calcium nickel oxide CaNiO₂ (R3̄m, no. 166) by r²SCAN → bulk modulus K 157 GPa
Hf-Ta-Co compound HfTaCo₄ (F4̄3m, no. 216) by r²SCAN → bulk modulus K 207 GPa
barium lanthanum copper oxide Ba₂LaCu₃O₇ (Pmmm, no. 47) by r²SCAN → bulk modulus K 125 GPa
Hf-Ni-Sn compound Hf₂Ni₂Sn (P4₂/mnm, no. 136) by r²SCAN → bulk modulus K 155 GPa
cesium tin chloride CsSn₂Cl₆ (Fm3̄m, no. 225) by r2SCAN+rVV10 → bulk modulus K 33 GPa
HgInPSe (R3m, no. 160) by r2SCAN+rVV10 → bulk modulus K 62 GPa
SrCuBS₄ (I4̄, no. 82) by r²SCAN → bulk modulus K 53 GPa
cesium yttrium silver telluride CsY₂Ag₃Te₅ (Cmcm, no. 63) by r²SCAN → bulk modulus K 35 GPa
TlBaMg₃V₃O₁₂ (C2/c, no. 15) by r²SCAN → bulk modulus K 93 GPa
TiGeO4 (P21/c) by r²SCAN → bulk modulus K 244 GPa
yttrium bismuth telluride Y₃Bi₂Te₃ (P4/nmm, no. 129) by r2SCAN+rVV10 → bulk modulus K 53 GPa
calcium zirconium selenide CaZrSe₂ (R3̄m, no. 166) by r²SCAN → bulk modulus K 79 GPa
gadolinium yttrium oxide Gd₃Y₅O₁₂ (P1, no. 1) by r²SCAN → bulk modulus K 146 GPa
D03 LaMg₃ by r²SCAN → bulk modulus K 39 GPa
Tl4RuF6 (R-3c) by r²SCAN → bulk modulus K 34 GPa
barium palladium antimonide Ba₄PdSb₂ (I4̄2d, no. 122) by r2SCAN+rVV10 → bulk modulus K 29 GPa
chromium molybdenum oxide Cr₂MoO₆ (P4₂/mnm, no. 136) by r2SCAN+U → bulk modulus K 226 GPa
vanadium platinum gold nitride V₄PtAu₅N₂ (P6̄m2, no. 187) by r²SCAN → bulk modulus K 178 GPa
strontium manganese oxide Sr₇Mn₄O₁₅ (P2₁/c, no. 14) by r2SCAN+U → bulk modulus K 117 GPa
gadolinium titanium tantalum oxide GdTiTaO₆ (Pna2₁, no. 33) by r2SCAN+U → bulk modulus K 191 GPa
magnesium indium boride Mg₃InB₂ (P3m1, no. 156) by r²SCAN → bulk modulus K 75 GPa
CdV4O11 (C2/m) by r²SCAN → bulk modulus K 39 GPa
Cs₂GeCl₃F (Pnma, no. 62) by r²SCAN → bulk modulus K 14 GPa
Na-Hg compound NaHg₅ (P6/mmm, no. 191) by r²SCAN → bulk modulus K 26 GPa
Ba₇Th(BO₃)₆ (R3̄, no. 148) by r²SCAN → bulk modulus K 40 GPa
KInGe₃Si₂ (Cmc2₁, no. 36) by r²SCAN → bulk modulus K 57 GPa
CaMg₈B₁₂O₃ (P3m1, no. 156) by r²SCAN → bulk modulus K 151 GPa
magnesium hydride MgH₂ (P3̄m1, no. 164) by r2SCAN+rVV10 → bulk modulus K 23 GPa [experiment: MgH2 (distorted CaF2 type): bulk modulus 47.4 GPa]
GaAl(H₂S)BrCl₅·H₂O (P1, no. 1) by r²SCAN → bulk modulus K 5 GPa
Sr-Cu-Al compound SrCuAl₃ (I4mm, no. 107) by r²SCAN → bulk modulus K 67 GPa
Mo2GeSiAs2 (Cm) by r²SCAN → bulk modulus K 153 GPa
titanium niobium aluminum carbide Ti₂NbAlC₂ (P6₃/mmc, no. 194) by GGA-PBEsol → bulk modulus K 174 GPa